Simulation summary

compound; symmetry; system; functional; result; measured
Sr2BiTaO6; Pmm2; on the lattice of Ba2BiTaO6; PBE; theoretical VBM–CBM gap 1.75 eV; -
rhombohedral Ru₄CSi₃; R3; -; r2SCAN+rVV10; E_f -0.23 eV per atom; -
Al6PAs3Sb2; P3m1; -0.8% biaxial strain in the (10-10) plane; PBE; V/N 24.9 Å^3/atom; -
α-quartz GeO2; P3121; -; GW (G0W0@PBE); theoretical minimum direct band gap 5.784 eV; band gap = 6.6 eV (hexagonal, quartz type)
orthorhombic TiRu₂IrO₈; Pmmm; -; PBE; theoretical VBM–CBM gap 0.00 eV; -
monoclinic Co₂AgPd; P2/m; magnetic ordering: ferromagnetic; PBEsol; V/N 13.2 Å^3/atom; -
rhombohedral ordered GaP₀.₂₅As₀.₇₅; R3m; uniaxial strain ε = -3% along [0001]; PBE; electron band mass 0.05 m₀; GaP0.25As0.75 (alloy, F-43m): electron mass = 0.15 m_e (5.7e+18 carriers per cm³, 300 K, n-type, reflectivity and Faraday rotation)
monoclinic ordered MoSSe₀.₂₅Te₀.₇₅; Pm; +0.5% isotropic strain within the (001) plane; PBE+D3(BJ); "harmonic mean of the directional hole effective masses 1.154 m₀; total energy per atom referenced to zero strain 0.572 meV atom⁻¹; average in-plane stress (tensile positive) 1.025 GPa"; -